Simulation summary

crystal & case & method & remark & result \\
\hline
decomposition of adsorbed COOH to adsorbed CO and adsorbed OH on the Rh(211) surface & - & r2SCAN+rVV10//rev-vdW-DF2 & the same calculation in rev-vdW-DF2 missed its lab check; the slab's lower magnetic state isn't used & barrier height from the adsorbed reactant to the transition state 0.56 eV \\
reaction Sc(CH3C(CH2)CH3)Cp2* → ScCp2* + CH3C(CH2)CH3* on Al/Sc-terminated Al3Sc(111) & - & RPBE//rev-vdW-DF2 & the path may rise further; only an estimate, as no saddle converged & barrier height from the adsorbed reactant to the transition state 0.07 eV \\
CH$_3$C(CH)CH$_2$(a) → CH$_3$C(CH)CH(a) + H(a) on the W(110) facet & - & r2SCAN+rVV10//rev-vdW-DF2 & the same calculation in rev-vdW-DF2 missed its lab check & barrier height from the adsorbed reactant to the transition state 0.32 eV \\
the reaction Al(N(CH3)2)2I* → Al(N(CH3)2)I* + N(CH3)2* on Al-terminated Al3Ta(110) & - & optB88-vdW//rev-vdW-DF2 & the same calculation in rev-vdW-DF2 missed its lab check & barrier height from the adsorbed reactant to the transition state 0.97 eV; transition-state energy referenced to the vapor-phase reactant -2.26 eV \\
H elimination from cyclo[CH$_2$CH$_2$CH$_2$CHCHCH]* on Ru(10$\bar{1}$5) to give chd* + H* & chd: 1,3-cyclohexadiene & rev-vdW-DF2 & this method missed its lab check & barrier height from the adsorbed reactant to the transition state 0.18 eV \\
the reaction N2* → 2 N* on Al-terminated γ-TiAl(110) & - & RPBE//rev-vdW-DF2 & - & barrier height from the adsorbed reactant to the transition state 0.27 eV; transition-state energy referenced to the vapor-phase reactant 0.01 eV \\
reaction Rh(CH$_2$CHCH)* → Rh* + CH$_2$CHCH* on Al/Rh-terminated RhAl(110) & - & RPBE//rev-vdW-DF2 & - & barrier height from the adsorbed reactant to the transition state 0.90 eV \\
the reaction Al(CH3)2I* → Al(CH3)I* + CH3* on Mo(111) & - & RPBE//rev-vdW-DF2 & - & barrier height from the adsorbed reactant to the transition state 0.58 eV; transition-state energy referenced to the vapor-phase reactant -1.71 eV \\
elementary step CH$_3$NH* + * → CH$_2$NH* + H* on Mo$_5$Si$_3$(110) with Si termination & - & optB88-vdW//rev-vdW-DF2 & the same calculation in rev-vdW-DF2 missed its lab check & barrier height from the adsorbed reactant to the transition state 1.80 eV \\
SiH$_2$Cl(ads) → SiH$_2$(ads) + Cl(ads) on Si-terminated tetragonal WSi$_2$(112) & - & r2SCAN+rVV10//rev-vdW-DF2 & the same calculation in rev-vdW-DF2 missed its lab check & barrier height from the adsorbed reactant to the transition state 0.58 eV \\
the reaction CO* → C* + O* on Al/Ni-terminated NiAl(110) & - & RPBE//rev-vdW-DF2 & - & barrier height from the adsorbed reactant to the transition state 2.04 eV; transition-state energy referenced to the vapor-phase reactant 1.12 eV \\
dissociation of adsorbed MoO$_2$Br into adsorbed MoO$_2$ and Br on Mo/N-terminated β-Mo$_2$N(001) & - & RPBE//rev-vdW-DF2 & the barrier may be too low, as DFT didn't follow the whole path & barrier height from the adsorbed reactant to the transition state 0.66 eV \\
O–P bond cleavage in adsorbed PO, leaving O* and P*, on Al$_3$Ti(110) with Al termination & - & optB88-vdW//rev-vdW-DF2 & the same calculation in rev-vdW-DF2 missed its lab check; the saddle is mainly another motion than the bond's breaking & barrier height from the adsorbed reactant to the transition state 0.14 eV \\
surface reaction SiHCl* → SiCl* + H* on the Si-terminated IrSi(011) surface (axes b < a < c) & - & rev-vdW-DF2 & this method missed its lab check; the saddle has no imaginary mode on a rigid slab & barrier height from the adsorbed reactant to the transition state 0.33 eV \\
fragmentation of adsorbed CCHCHCC into CHCHC and C2 adspecies on Al-terminated RuAl(100) & - & optB88-vdW//rev-vdW-DF2 & the same calculation in rev-vdW-DF2 missed its lab check & barrier height from the adsorbed reactant to the transition state 0.99 eV \\
CH$_3$NC(CH$_3$)NCH$_2$* → CH$_3$CNCH$_3$* + CH$_2$N* on Al-terminated θ-CuAl$_2$(001) & - & r2SCAN+rVV10//rev-vdW-DF2 & the same calculation in rev-vdW-DF2 missed its lab check & barrier height from the adsorbed reactant to the transition state 1.10 eV; transition-state energy referenced to the vapor-phase reactant -2.71 eV \\
H transfer from adsorbed CH$_3$C to the Si/Ti-terminated C54-TiSi$_2$(131) surface (unit cell with a < b < c) to give CH$_2$C* and H* & - & RPBE//rev-vdW-DF2 & - & barrier height from the adsorbed reactant to the transition state 0.62 eV \\
detachment of a C atom from a C6* chain to give CCCCC* + C* on NbSi$_2$(10$\bar{1}$2) with Si termination & chain-C6: a chain of bare carbon atoms & r2SCAN+rVV10//rev-vdW-DF2 & the same calculation in rev-vdW-DF2 missed its lab check; the surface itself rearranges & barrier height from the adsorbed reactant to the transition state 2.07 eV \\
elementary step MoO$_2$Cl$_2$* + * → MoOCl$_2$* + O* on Mo$_3$Si(110) with Si termination & - & rev-vdW-DF2 & this method missed its lab check; it probably has a faster way to split & barrier height from the adsorbed reactant to the transition state 0.72 eV; transition-state energy referenced to the vapor-phase reactant -2.25 eV \\
CFO(a) → CO(a) + F(a) on the Co(0001) facet & - & r2SCAN+rVV10//rev-vdW-DF2 & the same calculation in rev-vdW-DF2 missed its lab check & barrier height from the adsorbed reactant to the transition state 0.16 eV \\
NH$_2$NH* → NHNH* + H* on the N-terminated ε-TaN(10$\bar{1}$1) surface & - & r2SCAN+rVV10//rev-vdW-DF2 & the same calculation in rev-vdW-DF2 missed its lab check & barrier height from the adsorbed reactant to the transition state 0.53 eV \\
*BHN(C(CH$_3$)(NCH$_3$))(CH$_3$) → *BN(C(CH$_3$)(NCH$_3$))(CH$_3$) + *H over Ir(111) & - & RPBE//rev-vdW-DF2 & - & barrier height from the adsorbed reactant to the transition state 0.00 eV \\
fragmentation of adsorbed CHCN into CH and CN adspecies on Si-terminated CoSi$_2$(111) & - & optB88-vdW//rev-vdW-DF2 & the same calculation in rev-vdW-DF2 missed its lab check & barrier height from the adsorbed reactant to the transition state 1.35 eV \\
reaction Zr(N(CH3)2)2(Cp)* → Zr(N(CH3)2)2* + (Cp)* on Si-terminated ZrSi2(021) (axes c < a < b) & - & optB88-vdW//rev-vdW-DF2 & the same calculation in rev-vdW-DF2 missed its lab check; the saddle has no imaginary mode on a rigid slab; the barrier may be far too high, as the path may not begin at the reactant's lowest pose; DFT didn't follow the whole path & barrier height from the adsorbed reactant to the transition state 1.87 eV \\
CH$_3$(ads) → CH$_2$(ads) + H(ads) on Ni-terminated δ-Ni$_2$Si(100) (axes b < a < c) & - & RPBE//rev-vdW-DF2 & the saddle has no imaginary mode on a rigid slab & barrier height from the adsorbed reactant to the transition state 0.78 eV \\
the reaction SiH3Cl* → SiH3* + Cl* on Ni/Si-terminated NiSi(111) & - & r2SCAN+rVV10//rev-vdW-DF2 & the same calculation in rev-vdW-DF2 missed its lab check; a lower path, on which other bonds change too, may exist & barrier height from the adsorbed reactant to the transition state 0.44 eV; transition-state energy referenced to the vapor-phase reactant 0.08 eV \\
reaction CO* → C* + O* on Si-terminated tetragonal MoSi2(112) & - & r2SCAN+rVV10//rev-vdW-DF2 & the same calculation in rev-vdW-DF2 missed its lab check; the surface itself rearranges & barrier height from the adsorbed reactant to the transition state 0.64 eV; transition-state energy referenced to the vapor-phase reactant -0.07 eV \\
conversion of cyclo[CH$_2$CH$_2$CH$_2$CH$_2$CH$_2$]* to cyclo[CH$_2$CH$_2$CH$_2$CH$_2$CH]* + H* over RhSi(011) (MnP prototype, Si-terminated, axes b < a < c) & - & rev-vdW-DF2 & this method missed its lab check & barrier height from the adsorbed reactant to the transition state 1.05 eV; transition-state energy referenced to the vapor-phase reactant 0.55 eV \\